## oxygen vacancy in amorphous indium–lanthanum oxide (In:La atomic ratio 5:1), site-averaged value
r²SCAN results
remark: a learned potential made the glass; probably too shallow; leaves out levels buried in the valence band, so may be too shallow; some of its traps are shallow in r2SCAN, and may ionise in a larger cell
filled Kohn-Sham defect level relative to the conduction band minimum (charge 0): -0.56 eV

## 4H-SiC in P63mc, B on C's site next to S on C's site, 4H polytype, charge 0, spin 1/2, on the hexagonal site of C and the quasi-cubic site of C, about C1 symmetry, nucleus: C with 4 Si at 1.84 to 1.90 Å, 1.84 Å from the atom with the most spin
r2SCAN on HSE06 geometries results
remark: probably depends on the cell's size; rough, as it's sensitive to the k-mesh; in a test radical the isotropic part was over 25% off the all-electron value
isotropic ¹³C hyperfine coupling a: 32.4 MHz
axial ¹³C hyperfine coupling b (A∥ = a + 2b): 1.60 MHz

## the reaction RuCl2(CO)3* → RuCl(CO)3* + Cl* on Ru(0001) precovered with 7.9 NH per nm², 1.02 nm² cell
harmonic transition-state theory on optB88-vdW//rev-vdW-DF2 results
remark: the same calculation in rev-vdW-DF2 missed its lab check on clean surfaces' barriers; the layer rearranges into a higher form than its reference, and a lower one may exist; the barrier may be too high, as the path starts above the reactants' lowest state; may be too fast, as any rise to the separated fragments isn't counted
log10 of the forward rate constant in s⁻¹ (200 °C): 6.1
log10 of the forward rate constant in s⁻¹ (300 °C): 7.3
log10 of the forward rate constant in s⁻¹ (400 °C): 8.2

## F⁻-mediated splitting of SiF3-NHBH2 (SiBN model cluster) at its Si–N bond under aqueous conditions, microsolvated by 3 extra waters, 1 mol/L etchant, associative route
ωB97M-V/SMD//B3LYP-D4 results
remark: this method missed its lab check; the change with temperature is unreliable; ωB97M-V's Si-N barriers are far below those from measured etch rates
Gibbs energy barrier at 80 °C (largest rise from the reactants or any minimum reached first): 79.1 kJ/mol
log10 of the Eyring rate per bond in s⁻¹ (80 °C, 1 mol/L of etchant): 1.2

## breaking of the Si-O bond of Si(OH)3-OH with HF as the aqueous etchant, microsolvated by 6 extra waters, 1 mol/L etchant, associative route
ωB97M-V/C-PCM//B3LYP-D4 results
remark: this method missed its lab check
Gibbs energy barrier at 25 °C (largest rise from the reactants or any minimum reached first): 62.9 kJ/mol
log10 of the Eyring rate per bond in s⁻¹ (25 °C, 1 mol/L of etchant): 1.8

## amorphous In-Zn oxide (In:Zn = 1:3), O atom (bonded to 1 In and 2 Zn; 3.47 Å from the defect) at an O vacancy holding one H (charge -1; as H on metal; the missing O was bonded to 1 In and 3 Zn; nearest metals Zn at 1.5 Å, Zn at 1.9 Å, In at 2.2 Å, Zn at 2.7 Å and Zn at 2.9 Å)
HSE06 on r2SCAN geometries results
remark: such values missed their lab check; a learned potential made the glass; it may ionize in a larger cell; metals trap two of the electrons, and in HSE06 such forms are almost never as stable as charge +1
quadrupole coupling C_Q of ¹⁷O: 4.57 MHz

## β-phase ZrF4(-111), reaction Zr(OCH3)2* + F* + CH3OH(g) → Zr(OCH3)3* + HF(g) at a top Zr atom (originally bonded to 6 F), 1.80 nm² supercell
rev-vdW-DF2//r2SCAN+rVV10 results
remark: not checked against measurements; a state may be metastable
reaction energy of the ligand's uptake: 0.39 eV

## amorphous phase of In-Ga-Zn-O with 1:4:1 cation stoichiometry, 15 O atoms (those within 4 Å of the defect) at an O vacancy holding one H (charge +1; as H on metal; the missing O was bonded to 1 In and 2 Ga; nearest metals Ga at 2.0 Å, In at 2.1 Å, Ga at 2.2 Å, Ga at 3.1 Å and In at 3.6 Å)
r²SCAN results
remark: not checked against measurements; a learned potential made the glass; without the cell's charged background, about 0.2 eV higher per unit of positive charge
mean initial-state O 1s binding-energy shift (relative to the same atoms without the defect): -0.04 eV

## wurtzite aluminum nitride in P6_3mc, #186, zirconium–titanium defect pair (ZrAl–TiAl), charge state -2
r²SCAN results
Bader charge of N (one atom 3.0 Å from the defect's centre): -2.30 e
Bader charge of Al (one atom 3.3 Å from the defect's centre): 2.39 e
Bader charge of Al (one atom 3.6 Å from the defect's centre): 2.39 e
Bader charge of N (one atom 3.6 Å from the defect's centre): -2.33 e
Bader charge of N (one atom 4.1 Å from the defect's centre): -2.40 e
Bader charge of Al (mean over 2 atoms 4.2 Å from the defect's centre): 2.39 e

## bare (111)-oriented iridium surface, ordered monolayer of the carboxylic acid C12H24O2 (R-COOH → RCOO* + ½ H2, R = undecyl)
BEEF-vdW on rev-vdW-DF2 geometries results
remark: this kind of calculation missed its lab check
packing density with the lowest energy per molecule (out of 3.93, 4.49 and 5.24): 5.24 molecules/nm²

## gas-phase dissociative ionization e⁻ + TiH(vinyl)3 → Ti(vinyl)3 + H⁺ + 2 e⁻
ωB97M-V//ωB97X-D3(BJ) results
remark: not checked against measurements; unsure, as CCSD(T) disagrees
thermochemical threshold energy at 0 K: 15.80 eV

## reaction Rh(CH2CHCHCH2)(Cp)* → Rh(CH2CHCHCH2)* + (Cp)* on Rh(111) precovered with 1.9 (Cp) per nm², supercell area of 1.57 nm²
harmonic transition-state theory on RPBE//rev-vdW-DF2 results
remark: no saddle, as the path falls straight to the products; may be too fast, as any rise to the separated fragments isn't counted
log10 of the reaction probability per collision from the gas (300 °C, if the layer doesn't block it): -18.2

## quartz (silicon dioxide) in P3_221, #154, tin–phosphorus defect pair (SnSi–PSi), total magnetic moment 1 μB for q = 0 and 0 μB for q = -1, metastable configuration at q = 0
r²SCAN results
remark: this method missed its lab check
transition level above valence band (0/-1): 4.18 eV
transition level below conduction band (0/-1): 2.43 eV

## zinc-blende gallium(III) arsenide, vacancy–selenium defect pair (VAs–SeAs), N↑ − N↓ equivalent to 0 μB at q = 0 and 1 μB at q = -1
HSE06 results
remark: one charge is never the lowest (negative U); the same atoms are lower as another defect; it has rearranged away from the named sites; one vibration describes it poorly; such barriers missed their lab check, and real ones can be far lower
classical capture barrier from the configuration-coordinate curves (electron capture at charge 0): 0.13 eV
Marcus capture barrier (electron capture at charge 0): 0.01 eV
Marcus capture barrier (hole capture at charge -1): 0.02 eV

## Hf2Si2O5N2 glass, one triplet O2 molecule, most stable site in a single supercell, center 2.63 Å from the nearest unperturbed host atom, shortest guest–host distance d(O–O) = 2.66 Å, static
r2SCAN+rVV10 results
remark: a learned potential made the glass; the search can miss sites where the gas takes an electron or reacts
Bader charge of the molecule: -0.04 e
share of the free molecule's spin that stays on it: 0.99
bond length in the molecule: 1.225 Å
largest displacement of an atom of the glass: 0.13 Å
strain energy of the glass: 0.05 eV

## a bilayer of GaSe-type Ga2SSe (S-Ga-Ga-Se from the bottom) on PtSe2 in AbC CaaC stacking, sites lettered from the bottom, anions in capitals, strained to a common lattice
rev-vdW-DF2 results
remark: not checked against measurements; sensitive to the choice of valence shells
energy relative to AbC AbbA stacking: 80.65 meV per unit cell
interlayer spacing between the facing atomic planes: 3.756 Å

## wurtzite gallium(III) nitride in P6_3mc, #186, vacancy–manganese defect pair (VN–MnGa), total magnetic moment 4 μB for q = +1 and 5 μB for q = 0, metastable configuration at q = +1
DD-r2SCAN results
remark: such values missed their lab check
relaxation energy (charge +1, from the geometry of charge 0): 0.59 eV
Huang Rhys factor (charge +1, from the geometry of charge 0): 17
effective phonon energy (charge +1, along the +1/0 configuration coordinate): 30 meV
relaxation energy (charge 0, from the geometry of charge +1): 0.77 eV
Huang Rhys factor (charge 0, from the geometry of charge +1): 21
effective phonon energy (charge 0, along the +1/0 configuration coordinate): 32 meV

## Mo on the Co site at the CSL interface between Si-terminated CoSi2(111) and Ta-terminated TaN(0001) in the WC structure, Γ = 1/0.86 atoms/nm², 7:12 interface supercell, twisted by 10.9°, TaN lattice strained -2.2% and -2.2%
r²SCAN results
remark: this method missed its lab check; an idealized interface, with no sites tried inside the TaN; the conductor would break within itself first
Rice-Wang change in the work of separation per solute atom (negative if embrittling) (solute on the TaN fracture surface): 1.92 eV
change in the work of separation per area (solute on the TaN fracture surface): 0.36 J/m²

## Si0.5Ge0.5(100)-(2×1), with one Cl on each dimer atom, etch step (*Ge)2SiCl2 → the surface without it + SiCl2(g) (SiCl2 leaving; once the site has reacted with 1 HCl), at the Si that starts bonded to Cl at 2.05, Cl at 2.07, Ge at 2.40 and Ge at 2.41 Å, whose 2.41 Å bond breaks, whose 2.40 Å bond breaks, 1.22 nm² cell
transition-state theory on RPBE//r2SCAN+rVV10 results
remark: r2SCAN+rVV10 missed its lab check on barriers; includes the strain of a crowded layer; one random arrangement of the alloy; the products lie above the transition state; the saddle may be that of another motion; this method's largest rise lies between other states
log10 of the rate constant of crossing the barrier in s⁻¹ (25 °C): -1.8
log10 of the rate constant of crossing the barrier in s⁻¹ (250 °C): 4.9
log10 of the rate constant of crossing the barrier in s⁻¹ (600 °C): 8.6

## ordered Hf0.5Zr0.5O2 in Pc, #7, tantalum–strontium defect pair (TaHf–SrHf), polar orthorhombic phase, Hf and Zr in alternate (001) planes, charge 0, spin 1/2, about C1 symmetry, nucleus: Sr with 8 O at 2.32 to 3.05 Å, part of the defect, 2.33 Å from the atom with the most spin
PBEsol on HSE06 geometries results
remark: this charge is never the stable one; the sign means little, as η is near 1
quadrupole coupling eQVzz/h of ⁸⁷Sr: -37.7 MHz

## CuAu-I Ga0.5Al0.5As, rhenium replacing gallium (ReGa), alloy with an ordered atomic arrangement
HSE06 results
remark: spin-orbit coupling matters here, and is left out; less sure for a partly filled d or f shell
transition level above valence band (+1/0): 0.56 eV
transition level below conduction band (+1/0): 1.29 eV

## monoclinic zirconium oxide, vacancy–niobium defect pair (VO–NbZr), charge 0, spin 1/2, on the O site with 4 Zr at a mean 2.21 Å, about C1 symmetry, nucleus: Nb with 6 O at 2.04 to 2.26 Å, part of the defect and with the most spin
DD-PBE0 on HSE06 geometries results
remark: not checked against measurements
quadrupole coupling eQVzz/h of ⁹³Nb: -91.1 MHz

## amorphous Ga-Zn oxide (Ga:Zn = 2:1), O atom (bonded to 3 Ga; 3.60 Å from the defect) at interstitial H (charge +1; as a hydroxyl; nearest metals Ga at 2.4 Å, Zn at 2.5 Å, Zn at 2.6 Å, Ga at 2.7 Å and Ga at 3.0 Å)
LAK on r2SCAN geometries results
remark: such values missed their lab check; a learned potential made the glass; includes a lasting rearrangement of the glass
quadrupole coupling C_Q of ¹⁷O: 3.71 MHz

## Ti diffusion along the coincidence interface of Cu(111) with Ti-terminated TiN(111), matched at 4:3 surface cells, rotated by 30°, TiN strained by -2.4% and -2.4%
PBEsol results
remark: the same calculation in r2SCAN missed its lab check; an idealized interface; may depend on the cell's width
migration barrier of the pair of substitutional Ti and a vacancy on Cu sites (along [-101]): 0.75 eV
migration barrier of the pair of substitutional Ti and a vacancy on Cu sites (along [1-21]): 0.75 eV

## wurtzite AlN with Sr on 25% of the cation sites and Ge on 25% of the cation sites, stress-free, one quasi-random Al24Sr12Ge12N48 cell
LDA results
remark: the same calculation in r2SCAN+rVV10 missed its lab check
electromechanical coupling kt²: 2.9 %

## the aqueous oxidation of the Ge-Ge bond of Ge(OH)3-GeH3 (a cluster model of germanium) by H2O2 with HF, 3 further explicit waters, etchant at 1 mol/L, its parts already together, multistep oxidation
ωB97M-V/SMD//B3LYP-D4 results
remark: this method missed its lab check; B3LYP-D4 and ωB97M-V disagree, so the saddle may be misplaced; ωB97M-V's barriers for Ge and SiGe are far above those from measured etch rates
Gibbs energy barrier at 25 °C (largest rise from the reactants or any minimum reached first): 125.8 kJ/mol
log10 of the Eyring rate per bond in s⁻¹ (25 °C, 1 mol/L of preassociated etchant): -9.2

## gas-phase channel e⁻ + TeH[N(SiMe3)2] → TeH⁺ + N(SiMe3)2 + 2 e⁻, hmds: bis(trimethylsilyl)amido
ωB97M-V//ωB97X-D3(BJ) results
remark: not checked against measurements
thermochemical threshold energy at 0 K: 11.34 eV

## Pt on Si's site near the interface of pseudomorphic Si0.75Ge0.25 on Si(001), 2.1 Å deep in Si0.75Ge0.25, measured from interface 1, 4-fold coordinated by Si
HISS results
remark: one site in one model; one charge is only metastable
transition level above valence band of Si0.75Ge0.25 (+2/+1): -0.19 eV
transition level above valence band of Si0.75Ge0.25 (-1/-2): 1.19 eV

## V_O + N near the interface of a-Al2O3 on a-InGaZnO4, 2.0 Å into the a-Al2O3 from interface 2
TASK results
remark: one site in one model; a metastable level in HSE06; the passivant doesn't stay bonded at the defect; includes a wider rearrangement of the stack; an unsure charge correction; its depth differs with its charge; the same calculation in HSE06 missed its lab check
transition level above valence band of amorphous InGaZnO4 (+4/+3): 1.51 eV

## otherwise hydrogen-terminated Si(001) 2x1 surface with rebonded SB-type steps, reaction SbH3(g) → SbH2* + H* (dissociative adsorption) at the two atoms of the upper terrace's last dimer (bare Si and bare Si), 4.73 nm² supercell
HSE06-D3(BJ)//r2SCAN+rVV10 with a CCSD(T) cluster correction results
remark: r2SCAN+rVV10 missed its lab check on barriers; a barrierless path may exist; a lower path may exist
activation barrier (from the adsorbed state): 0.16 eV
transition-state energy (relative to the separated reactants): -0.07 eV
reverse barrier: 2.55 eV
overall barrier (largest rise from any state to a later one): 0.16 eV

## a free-standing (-111) film of 6 cation layers cut from monoclinic (P21/c) HfO2, with 2 H2O taken up on each face, doped with 2 N for O and 1 O vacancy per 44 Å² cell, dopants in the middle layers
LDA on r2SCAN+rVV10 geometries results
remark: not checked against measurements
solution energy (taking up NH3 and giving off H2O): 3.243 eV per N

## As2Se3 glass, reaction As-Se + HCl → As-Cl + H-Se of one molecule with one As-Se bond, attack at the As of one AsSe3 unit, 2.41 Å bond taken as typical, leaving Se shared by 2 As with a bridging angle of 93°
r2SCAN+rVV10 results
remark: this method missed its lab check on reaction energies; a learned potential made the glass
reaction energy (from the free gas and the empty glass, negative if favourable): 0.40 eV